Simulation summary

When Li on the Ga site in beta-Ga2O3 (C2/m, no. 12) (orientational average, q = -2 defects at 1x10^20 cm^-3 on fourfold (tetrahedral) Ga sites, ignoring scattering from mobile carriers) is calculated with PBEsol (partly with r²SCAN force constants) + T-matrix and Boltzmann transport (remark: the same calculation in r2SCAN missed its lab check on dopants that give free carriers; the defect's scattering is probably a little low; the change in the bonds probably reaches beyond the atoms calculated), the lattice thermal conductivity at 300 K with a boundary scattering length of 20 nm is 5.18 W/m·K, the lattice thermal conductivity at 300 K with a boundary scattering length of 100 nm is 8.26 W/m·K and the lattice thermal conductivity at 300 K with a boundary scattering length of 1000 nm is 12.4 W/m·K.
We ran r²SCAN + T-matrix and Boltzmann transport on O on Ge's site in diamond-cubic Ge (Fd-3m) (charge -1, 1 unpaired electron, O relaxed off the site, like an interstitial beside a vacancy, no free-carrier scattering, 1e20 defects/cm³) (remark: this method missed its lab check on dopants that give free carriers; leaves out scattering by the defect's spin or reorientation; rough, as an atom is too loosely held to be harmonic) and found that its LTC at 300 K with the defect modelled solely by its mass difference ΔM is 52.5 W/m·K and its lattice thermal conductivity κL at 300 K including only the force-constant perturbation of the defect is 20.9 W/m·K.
We ran r²SCAN + T-matrix and Boltzmann transport on As on O's site in alpha-Al2O3 (R-3c) (charge +5, As relaxed off the site, like an interstitial beside a vacancy, no free-carrier scattering, 1e20 defects/cm³, averaged over directions) (remark: this method missed its lab check on dopants that give free carriers; the defect's scattering is probably a little low) and found that its lattice thermal conductivity at 300 K with a boundary scattering length of 20 nm is 8.93 W/m·K, its lattice thermal conductivity at 300 K with a boundary scattering length of 100 nm is 12.8 W/m·K and its lattice thermal conductivity at 300 K with a boundary scattering length of 1000 nm is 17.7 W/m·K.
When a P interstitial defect in 3C-SiC (net charge +5 per defect, number density 1 x 10^20/cm^3, scattering by free charge carriers excluded) is calculated with r²SCAN + T-matrix and Boltzmann transport (remark: this method missed its lab check on dopants that give free carriers; the defect's scattering is probably a little low; may not be converged in the phonon mesh), the phonon thermal conductivity at 300 K including only the defect's force-constant perturbation and not its mass is 272 W/m·K.
When N on the O site in m-ZrO2 (O_3c site, defect charge -1, N_def = 1×10²⁰ cm⁻³, scattering by carriers omitted, directional average) is calculated with r²SCAN + T-matrix and Boltzmann transport (remark: this method missed its lab check on dopants that give free carriers; the defect's scattering is probably a little low; the host's anharmonic force constants fit less well than usual), the lattice thermal conductivity at 300 K with a boundary scattering length of 20 nm is 5.11 W/m·K, the lattice thermal conductivity at 300 K with a boundary scattering length of 100 nm is 7.52 W/m·K and the lattice thermal conductivity at 300 K with a boundary scattering length of 1000 nm is 9.79 W/m·K.
We ran HSE06 (partly with r²SCAN force constants) + T-matrix and Boltzmann transport on Be on the Ge site in zinc-blende Ge0.5Si0.5 (ordered cell, defect charge -2, scattering by free carriers not included) (remark: the same calculation in r2SCAN missed its lab check on dopants that give free carriers; from a small supercell, whose images affect the defect strongly; the real, disordered material conducts heat much less well) and found that its lattice heat conductivity for 1 × 10¹⁷ defects per cubic centimetre at 300 K is 133 W/m·K, its lattice thermal conductivity at 300 K for a defect concentration of 1 × 10¹⁸ cm⁻³ is 132 W/m·K, its 300 K lattice thermal conductivity at a defect density of 1E19 cm-3 is 123 W/m·K, its phonon thermal conductivity at 300 K and a defect density of 1 × 10²⁰ cm⁻³ is 82.0 W/m·K and its κL at 300 K with 1 × 10²¹ defects/cm³ is 30.7 W/m·K.
We ran HSE06 (partly with r²SCAN force constants) + T-matrix and Boltzmann transport on Mg on Be's site in wurtzite BeO (P63mc) (neutral, 1e20 defects/cm³, averaged over directions) (remark: the same calculation in r2SCAN missed its lab check) and found that its lattice thermal conductivity at 300 K with a boundary scattering length of 20 nm is 46.9 W/m·K, its lattice thermal conductivity at 300 K with a boundary scattering length of 100 nm is 105 W/m·K and its lattice thermal conductivity at 300 K with a boundary scattering length of 1000 nm is 168 W/m·K.
We ran r²SCAN + T-matrix and Boltzmann transport on As on the O site in bixbyite In2O3 (+1 charge state, As displaced from the lattice site on relaxation, without phonon–carrier scattering) (remark: this method missed its lab check on dopants that give free carriers; the defect's scattering is probably a little low; rough, as it's largely extrapolated to long waves) and found that its κL at 300 K with 1 × 10²¹ defects/cm³ is 5.12 W/m·K.